First-principles data

formula, case, functional, remark, result
F-decorated O vacancy near the interface of amorphous SiO2 on amorphous InGaZnO4, "within non-crystalline SiO2, 1.6 Å from interface no. 1", DFT (r2SCAN), one site in one model; a nearby site is lower; a lower state of another sort isn't counted; includes a wider rearrangement of the stack; not checked against measurements, "E_bind of F (isolated-atom reference, positive = stable against loss of the atom), same charge +1 with and without the atom 7.89 eV"
F-decorated O vacancy near the interface of amorphous Al2O3 on amorphous InGaZnO4, "within non-crystalline InGaZnO4, 1.6 Å from interface no. 2", HISS, one site in one model; includes a wider rearrangement of the stack; not checked against measurements, "E_bind of F (isolated-atom reference, positive = stable against loss of the atom), same charge +1 with and without the atom 5.83 eV"
Si dangling bond (backed by three O) with added F near the interface of SiO2 on Si(110), "within non-crystalline SiO2, 4.3 Å from interface no. 2", hybrid DFT (HSE06), "one site in one model; the site was built around H, so may be tight; a lower structure may be missing; not checked against measurements", "E_bind of F (isolated-atom reference, positive = stable against loss of the atom), same charge 0 with and without the atom 6.91 eV; E_bind (isolated F atom reference, EF = E_VBM(Si), > 0 if bound) 6.06 eV; F detachment energy to a free atom (electron chemical potential at Si midgap, positive if bound) 6.63 eV; energy gained on binding a free fluorine atom when the Fermi level lies at the conduction band minimum of silicon 6.91 eV"